Calculated properties

We ran r2SCAN+rVV10 on a full inhibitor layer of phenylphosphonic acid (bound by PhPO3H2 → PC6H6O3* + ½ H2) on pristine Cu(111) (1.48 nm² cell, 4.7 molecules per nm²) (remark: some protons have moved) and found that its mean O-Cu bond length to the surface is 2.07 angstrom, its mean q_B of the largest adsorbed fragment of each molecule is -0.68 e and its difference in cell dipole moment, inhibited minus uninhibited surface (positive if its positive end points outward) is 1.47 e Å.